Simulation summary

Within r2SCAN, a Zn atom (bonded to 4 O; 2.90 Å from the defect) at interstitial H (charge -1; as a hydroxyl; nearest metals Ga at 2.5 Å, Ga at 2.6 Å, Zn at 2.6 Å, Ga at 2.8 Å and Zn at 2.9 Å) in amorphous InGaZnO4 (cooled at 270 K/ps) (remark: not checked against measurements; a learned potential made the glass; it may ionize in a larger cell; metals trap two of the electrons, and in HSE06 such forms are almost never as stable as charge +1; without the cell's charged background, about 0.2 eV higher per unit of positive charge; with the core hole its sign may differ) is found to have an initial-state Zn 1s binding-energy shift (relative to its element's mean in the defect-free film) of 0.11 eV and an initial-state Zn 1s binding-energy shift (relative to the same atom without the defect) of 0.18 eV.